Computed values

bare Pt(111), ordered monolayer of the thiol C11H24OS (R-SH → RS* + ½ H2, R = 11-hydroxyundecyl), 3.75 molecules per nm², 1 per cell by rev-vdW-DF2 (remark: this kind of calculation missed its lab check) → monolayer thickness (top atom of the uncoated surface to top atom of the molecules, excluding H) 12.1 angstrom
pristine AlN(10-10), C atom (bonded to H, 2 C and Ru; one of 7 alike) of intact adsorbed Ru(EtCp)2, at a coverage of 0.59/nm² by r2SCAN ΔSCF on r2SCAN+rVV10 geometries (remark: its lab check passed, but had no case like this; partly dissociated, with a bond stretched by over 18%) → C 1s core ionization energy (relative to the vacuum level of the surface with no adsorbate, calibrated using one experimental peak) 289.36 eV
hydroxylated (101) face of α-cristobalite SiO2 with 4.9 OH nm⁻² present as single silanols, band of the symmetric C-H stretch of CH2 bonded to two C (one mode per cell) at the reacting site before the step O-Ru(EtCp)* + N2H4 → O-Ru(NHNH2)* + EtCpH (earlier: Ru(EtCp)(dmpd) binds at O-H and loses dmpd as Hdmpd; dmpd = 2,4-dimethylpentadienyl), 1.6 nm² surface cell by PBEsol (remark: not checked against measurements; another conformer than in r2SCAN+rVV10; rough, from few k-points) → absolute IR intensity A per cell (E ∥ surface, both directions summed) 16 km/mol
the reaction Ir(EtCp)(chd)* + H* → Ir(chd)* + EtCpH* on Ir(211), EtCpH: 1-ethylcyclopentadiene, chd: 1,3-cyclohexadiene by rev-vdW-DF2 (remark: this method missed its lab check; an adsorbate's ring lies on the surface, and has nearly left its metal; close to its periodic image, so may depend on the cell's size; a lower path, on which other bonds change too, may exist; a much lower path may exist; only an estimate, as no saddle converged) → activation energy relative to the separately adsorbed reactants 2.18 eV
glassy GeSe, reaction Ge-Ge + H2O → Ge-OH + H-Ge of one molecule with one Ge-Ge bond, representative site, bond length 2.47 Å, first shell of attacked Ge: 2 Se + 2 Ge, first shell of leaving Ge: 2 Se + 2 Ge at 91°, 102°, 151° to the bond by transition-state theory on r2SCAN+rVV10 (remark: not checked against measurements; a learned potential made the glass; no tunnelling or back reaction) → log₁₀ A (pre-exponential factor A in s⁻¹, with zero-point correction, 25 °C) 14.5, log10 of the rate constant in s⁻¹ from the pre-reaction complex at 400 °C -5.0, log10 of the reaction rate per bond in s⁻¹ at 400 °C, in equilibrium with the gas at 1 bar -8.5, log₁₀ A (pre-exponential factor A in s⁻¹, with zero-point correction, 400 °C) 13.1, log10 of the rate constant in s⁻¹ from the pre-reaction complex at 900 °C 2.3, log10 of the reaction rate per bond in s⁻¹ at 900 °C, in equilibrium with the gas at 1 bar -2.5
HfZrO4 [Pc, No. 7], nearest-neighbor Y_Hf–Ga_Hf pair, polar orthorhombic phase, Hf and Zr in alternate (001) planes, charge -1, spin 1/2, about C1 symmetry, nucleus: O with 1 Zr at 2.06 Å, 1 Hf at 2.10 Å and 1 Y at 2.15 Å, 2.92 Å from the atom with the most spin by DD-PBE0 on HSE06 geometries (remark: a lower, rearranged state exists) → isotropic ¹⁷O hyperfine constant A_iso -3.73 MHz, anisotropic part b of the ¹⁷O hyperfine interaction (A∥ = a_iso + 2b) -3.86 MHz, oxygen-17 quadrupole coupling constant (QCC) 1.42 MHz, site spin magnetisation (Voronoi-cell integration) 0.021 electrons
Ruddlesden-Popper phase Ba4Ti3O10, (001) film, 0% biaxial, Fmm2, axes from the ideal Ruddlesden-Popper cell, labelled a ≤ b by PBEsol (remark: not checked against measurements) → average polar displacement of Ti along a 0.094 angstrom, site-averaged Ti polar displacement δ_b 0.094 angstrom, site-averaged Ti polar displacement δ_c 0.000 angstrom
MFM capacitor at V = 0 (film: Pca21 Hf0.5Zr0.5O2 (001), both electrodes: Mo (110)), 8-cation-plane film, ordered cation arrangement, bcc Mo electrodes strained in-plane to match the film, sharp interfaces, single domain, P referenced to the cubic fluorite phase and pointing up, O interstitial between cation planes 1 and 2 counted from the bottom, 1 per 79 Å², charge-neutral supercell by r2SCAN+rVV10 (remark: not checked against measurements; the defect may be spread over several sites) → defect formation energy of the additional O, from O2 at 0 K, without corrections -2.31 eV, Bader electron transfer from the defect to the bottom electrode atoms -0.52, ΔN_e (Bader, defect to top electrode's own atoms) -0.09, Bader charge of the added O -1.26 e
sinoite (Si2N2O), nearest-neighbor N_O–F_O pair, charge +1, spin 1/2, about Cs symmetry, nucleus: Si with 4 N at 1.70 to 1.74 Å, 1.7 Å from the atom with the most spin, mean of 2 alike by HSE06 → site spin magnetisation (Voronoi-cell integration) 0.003 electrons, PAW-sphere s spin population of the atom -0.004 electrons, l = 1 component of the spin population in the atom's PAW sphere -0.008 electrons, N_d↑ − N_d↓ in the atom's PAW sphere 0.007 electrons
Ge(100)-(2×1) slab with one OH at the same end of every dimer in a row and one H at the opposite end, Hf atom (in Cl3Hf; bonded to 3 Cl, and to 2 O of the surface) of reacted HfCl4 (split into Cl3HHfO (with OH from the slab, on O) and Cl (on Ge)), at a coverage of 0.78/nm² by HSE06 ΔSCF on r2SCAN+rVV10 geometries (remark: not checked against measurements; other products may be lower; less sure, as electrons probably drifted into a level that the hole pulls down; less sure for a transition metal in a compound) → shift in Hf 4f7/2 core ionisation energy relative to hafnium attached to 4 Cl in HfCl4 gas -2.50 eV
thermal ALD of Mo5Si3 from the heteroleptic molybdenum precursor Mo((CH3)3CN)2(N(CH3)2)2 and the co-reactant SiH4 on Si-terminated Mo5Si3(110), doses: 10 Pa for 2 s then 100 Pa for 10 s, with 5 s purges by a mean-field microkinetic model on optB88-vdW//rev-vdW-DF2 (worse than guessing on published processes) (remark: this model missed its lab check; growth from the precursor alone may be false; the model has no sink for the precursor's carbon, so any that stays limits growth; saturation is unsure, as dense layers rebuild the surface; no growth of Mo5Si3, with solid Si3N4 favoured; that may be false, as this functional puts deposition too far uphill; not yet steady) → net Mo atom uptake per ALD cycle at 300 °C 0.014 atoms/nm², net Si atom uptake per ALD cycle at 300 °C 0.029 atoms/nm²
V_O–S complex near the a-Al2O3/a-InGa3Zn2O8 interface, 0.7 Å deep in a-Al2O3, measured from interface 1 by HSE06 (remark: one site in one model; a lower state of another sort isn't counted; a lower structure may be missing; the passivant doesn't stay bonded at the defect; includes a wider rearrangement of the stack; an unsure charge correction; not checked against measurements) → energy released on binding a free S atom, with the Fermi level at the valence-band maximum of amorphous InGa3Zn2O8 9.75 eV, binding energy E_b referenced to an isolated S atom, positive for a bound state, for the Fermi level at the middle of the amorphous InGa3Zn2O8 band gap 4.03 eV
hexagonal GaN, nearest-neighbor N_i–B_Ga pair, charge +2, Cs symmetry, local vibrational mode: the 2nd highest of 11 by HSE06 at r2SCAN's lattice → vibrational frequency in the harmonic approximation 1141 1/cm
β-Ga2O3 [C2/m, No. 12], nearest-neighbor Li_Ga–C_O pair, +1 charge state, total spin 1/2, 6-fold coordinated Ga site (mean Ga–O distance 2.00 Å) and 4-fold coordinated O site (mean O–Ga distance 2.01 Å), approximate point group Cs by DD-PBE0 on HSE06 geometries (remark: this charge is never the stable one) → sum of C atomic spin populations 0.60 electrons, sum of Ga atomic spin populations 0.08 electrons, sum of Li atomic spin populations 0.05 electrons, sum of O atomic spin populations 0.26 electrons
amorphous Ta2O5 bearing 4.7 OH groups per square nanometer, C atom (in C4H10AlO; bonded to H, O and 2 C) of the adsorbed product of the step O-H* + AlMe2(OiPr) → O-AlMe(OiPr)* + CH4, at a coverage of 0.79/nm² by r2SCAN on r2SCAN+rVV10 geometries (remark: one small patch, and a learned potential made the glass; the surface is metastable, as it has a lower form; the product may have lower forms) → net Bader charge of the carbon atom in the ground state 0.55 e, Bader atomic charge q(C) in the core-hole final state, hole charge counted -0.55 e, increase in the adsorbate's Bader electron population with the core hole (an overestimate of the charge transfer) 0.08
gaseous NiH(iPr-amd), name: (N,N'-diisopropylacetamidinato)hydridonickel by PBE0-D3(BJ)//ωB97X-D3(BJ) (remark: the singlet is spin-contaminated, so the true gap may differ much) → E(singlet) − E(triplet) 0.28 eV